optB88-vdW gives KRb3Li4Te4 [I4mm] (remark: doubtful: it includes the strain energy of another functional's geometry) a formation energy referenced to the P4/nmm phases of RbLiTe and KLiTe of 2.704 meV atom⁻¹.